Calculated properties

| crystal | space group | case | functional | remark | enthalpy of formation [eV/atom] | experimental value |
|---|---|---|---|---|---|---|
| CsCr3F10 | Fm-3m, No. 225 | - | PBE+U | - | -2.6 | - |
| ordered HgAl1.5In0.5Se4 | C2, No. 5 | - | PBEsol | - | -0.6 | - |
| Ta4Co7Cu | C2/m | - | MACE-MPA-0 (machine-learned potential) | - | -0.2 | - |
| lanthanum yttrium oxide (LaYO3) | P3m1, No. 156 | - | rSCAN | doubtful: it includes the strain energy of another functional's geometry | -3.7 | - |
| ordered GeS0.2Te0.8 | I4/mmm, No. 139 | - | vdW-DF-C09 | - | -0.2 | - |
| B8N7Sb | Fmm2, No. 42 | - | PET-OMat-S (machine-learned potential) | doubtful: it includes the strain energy of another functional's geometry | -0.4 | - |
| Sn2GeGa | Cm | - | PET-MAD-S 1.6 (machine-learned potential) | - | 0.2 | - |
| MgLaLuO4 | I4mm | - | r2SCAN | - | -3.4 | - |
| RbGeI3 | Pm-3m | - | r2SCAN | - | -1.0 | - |
| RbFeGe3O8 | C2, No. 5 | - | PBE+U | - | -2.1 | - |
| 6H-silicon carbide | P63mc, No. 186 | started as P63mc | LAK | doubtful: it includes the strain energy of another functional's geometry | -0.3 | formation enthalpy = -65.2 kJ/mol (6H, 298 K) |
| ordered Ga1.5Al0.5AsBi | P3m1, No. 156 | - | PET-MAD-S 1.6 (machine-learned potential) | - | -0.2 | - |